Simulation summary

* Al2Ga3Sb5(100) surface in #5, 14.5 Å film: HISS electron affinity 4.4 eV